Bi₂ScO₄Cl [P4/mmm, No. 123] by r²SCAN+rVV10 => highest nuclear quadrupole resonance frequency of ²⁰⁹Bi 52.77 MHz
Cs₄Au₂BiP [Amm2, No. 38] by r²SCAN+rVV10 => highest nuclear quadrupole resonance frequency of ²⁰⁹Bi 63.1 MHz